Calculated properties

* shorted FeCAP made of (001)-oriented Pca21 ZrO2 and (111)-oriented, titanium-terminated TiN electrodes, 8 cation planes thick, rock-salt TiN strained to fit the film, abrupt single-domain model, polarization counted from cubic fluorite, with 1/2 H added for each outermost cation at its top interface, polarized toward the top interface: LDA on r2SCAN+rVV10 geometries (remark: not checked against measurements; a band edge is near the Fermi level in r2SCAN+rVV10, so carriers may spill into the film in the reference capacitor; electrons in the film probably pin an interface's barrier in the reference capacitor) shift of the top interface's electron barrier from the stoichiometric interface's 0.24 eV
* shorted FeCAP made of (001)-oriented Pca21 Hf0.5Zr0.5O2 and (111)-oriented, titanium-terminated TiN electrodes, 8 cation planes thick, ordered alloy, rock-salt TiN strained to fit the film, single domain, polarization counted from cubic fluorite, with Ge in place of all the outermost cations at its top interface, polarized toward the top interface: PBEsol on r2SCAN+rVV10 geometries (remark: not checked against measurements; an interface reacted; the reference film became distorted at an interface) shift of the top interface's electron barrier from the stoichiometric interface's 1.23 eV